Task: estimate the r2SCAN+SOC result for the Au(Pd) defect in orthorhombic YPt5Pd2 [Pbam] (1 of 8 replaced) (remark: doubtful: it includes the strain energy of another functional's geometry).
Answer: substitution energy 0.21 eV

Task: estimate the DFT (LDA) result for the (100) surface of tetragonal AgAl3 [P4/nmm] (8.6 Å slab).
Answer: work function 4.29 eV

Task: estimate the DFT-r2SCAN result for the neutral V(S) defect in orthorhombic Cs2Ni3S4 [Fmmm] (pure-element reservoirs, 36-atom supercell).
Answer: formation energy 2.69 eV

Task: estimate the r2SCAN+SOC result for the (11-20) surface of trigonal Ti3WAl2C2 [P3m1] (7.5 Å slab).
Answer: work function 3.44 eV

Task: estimate the DFT-r2SCAN result for SrAgCu [P-6m2].
Answer: volume 24.4 Å³ per atom

Task: estimate the PET-OMat-S+D3(BJ) (machine-learned potential) result for monoclinic ordered GaGeTe0.25S0.75 [Pm].
Answer: shear modulus (Hill average) 18.99 GPa, Young's modulus (Hill average) 47.75 GPa, highest zone-centre vibration of the computed cell 311.2 cm⁻¹, energy of mixing from GaGeTe and GaGeS in the R-3m structure 8.961 meV/atom and Poisson's ratio (Hill average) 0.257

Task: estimate the DFT-PBEsol result for a film with its surfaces parallel to the (110) planes of ScAuAgGa (about 9 Å thick, with lithium in place of the outermost silver).
Answer: mean distance to the nearest neighbour 2.683 Å, height between the outermost atoms 9.220 Å and distance from a replaced site to the nearest atom of the rest of the film 2.688 Å

Task: estimate the DFT-r2SCAN result for the neutral V(Al) defect in trigonal La3CoAl3Sn2 [P31m] (pure-element reservoirs, 27-atom supercell).
Answer: formation energy 1.34 eV

Task: estimate the DFT-r2SCAN result for the (10-10) surface of ScCo2 [P63/mmc] (8.2 Å film).
Answer: surface energy 1.90 J/m²

Q: What does DFT-PBEsol give for the (010) surface of Li3OsO4 [C2/m] (5.8 Å film) (remark: not the ground state; doubtful: the cell isn't fully relaxed)?
A: The surface energy is 1.22 J/m².

Q: What does DFT-PBEsol give for tetragonal YMn2B2 [I4/mmm]?
A: The lowest optical phonon at the zone centre (negative if imaginary) is 183.7 cm⁻¹.

Task: estimate the MACE-MPA-0 (machine-learned potential) result for the Pd(Cu) defect (site 2 of 4) in trigonal ordered Sr0.25Ca0.75Cu [P3m1] (1 of 16 replaced).
Answer: substitution energy -1.02 eV